Calculated properties

According to DFT-LDA, the (010) surface of orthorhombic Zr-Ir-Al compound ZrIr6Al5 [#65] (t_film = 6.3 Å) has a D(E) averaged from about 0.2 eV below to about 0.2 eV above EF of 0.783 states/eV per atom.

According to vdW-DF2, the (10-10) surface of BaCa6 [R-3] (14.2 Å film) has a D(E) averaged from about 0.2 eV below to about 0.2 eV above EF of 1.219 states/eV per atom.

At the GGA-PBEsol level, YAl [Cmcm] shows a D(E) averaged from about 0.2 eV below to about 0.2 eV above EF of 1.179 states/eV per atom and a mean Fermi speed of 2.694 10⁵ m/s.

According to GGA-PBEsol, orthorhombic La-Pd-Cu compound La2PdCu [#38] has a D(E) averaged from about 0.2 eV below to about 0.2 eV above EF of 1.011 states/eV per atom and a mean Fermi speed of 3.108 10⁵ m/s.

According to r²SCAN, a film, in (10-11) orientation, of Mg-Zr compound MgZr2 (approximately 14 Å thick) has a D(E) averaged from about 0.2 eV below to about 0.2 eV above EF of 0.791 states/eV per atom.

At the HSE level, the (100) surface of tetragonal YNbSi (yttrium niobium silicide) [#129] (t_film = 11.9 Å) shows a D(E) averaged from about 0.2 eV below to about 0.2 eV above EF of 0.687 states/eV per atom.

At the r²SCAN level, the (001) surface of orthorhombic Ni-Cu-Al compound Ni6Cu5Al [#71] (t_film = 16.0 Å) shows a D(E) averaged from about 0.2 eV below to about 0.2 eV above EF of 0.848 states/eV per atom.

At the r²SCAN level, the (100) surface of monoclinic Au-Ag compound Au5Ag2 [#15] (t_film = 12.8 Å) shows a D(E) averaged from about 0.2 eV below to about 0.2 eV above EF of 0.249 states/eV per atom.

At the AM05 level, the (101) surface of tetragonal Nb5S4 (niobium sulfide) [#87] (t_film = 9.3 Å) shows a D(E) averaged from about 0.2 eV below to about 0.2 eV above EF of 0.663 states/eV per atom.

According to HSE, the (100) surface of tetragonal ordered Sn0.5Ge3.5C [#119] (t_film = 3.7 Å) (remark: doubtful) has a D(E) averaged from about 0.2 eV below to about 0.2 eV above EF of 0.203 states/eV per atom.

According to GGA-PBEsol, the (10-10) surface of hexagonal TaNiSi (tantalum nickel silicide) [#189] (t_film = 21.2 Å) has a D(E) averaged from about 0.2 eV below to about 0.2 eV above EF of 0.776 states/eV per atom.

At the HSE level, tetragonal Ti-Au-In compound Ti4AuIn3 [#123] shows a D(E) averaged from about 0.2 eV below to about 0.2 eV above EF of 0.615 states/eV per atom.

According to HSE, tetragonal EuRu2As2 (europium ruthenium arsenide) [#139] has a D(E) averaged from about 0.2 eV below to about 0.2 eV above EF of 0.262 states/eV per atom, a DOS spin polarization near EF of 16.55 % and a maximum spin magnetic moment on a single atom of 6.947 μ_B.

At the r2SCAN+rVV10 level, the (001) surface of Ag4Cu5 [P-1] (17.5 Å film) shows a D(E) averaged from about 0.2 eV below to about 0.2 eV above EF of 0.288 states/eV per atom.

According to GGA-PBEsol, the (001) surface of orthorhombic Ti-Nb compound TiNb2 [#63] (t_film = 4.7 Å) has a D(E) averaged from about 0.2 eV below to about 0.2 eV above EF of 1.262 states/eV per atom.

According to r²SCAN, the (11-20) surface of rhombohedral Ti-W compound TiW6 [#148] (t_film = 11.8 Å) has a D(E) averaged from about 0.2 eV below to about 0.2 eV above EF of 0.698 states/eV per atom.